Simulation summary

C6H12 (P2_1/c), P = 2 GPa
functional: r²SCAN+D3(BJ)
remark: doubtful
hole mass (harmonic mean over directions): 2.008 m_e

W3Se2Te4 (P3m1), -1.6% uniaxial strain along [1-100]
functional: rev-vdW-DF2
hole mass (harmonic mean over directions): 0.685 m_e
energy relative to the unstrained cell: 2.930 meV/atom
uniaxial stress, positive in tension: -2.386 GPa

Na2AgTlF6 (R3), -1% biaxial strain in the (11-20) plane
functional: DFT (PBEsol)
remark: doubtful
hole mass (harmonic mean over directions): 7.274 m_e

RbF (R3m)
functional: r2SCAN meta-GGA
remark: doubtful
hole mass (harmonic mean over directions): 3.678 m_e